{"formula": "monolayer GaInSSe2 in the α-In2Se3 structure (bottom to top: Se-Ga-S-In-Se)", "case": "the polar form is the one with its fourfold metal below, in the reversed form with its fourfold metal above, on the polar form's lattice", "xc": "DFT (PBEsol)", "remark": "not checked against measurements", "energy measured from that of the polar configuration [meV per 5-atom cell]": 482.00, "electric potential of the vacuum above relative to the vacuum below [V]": 1.164}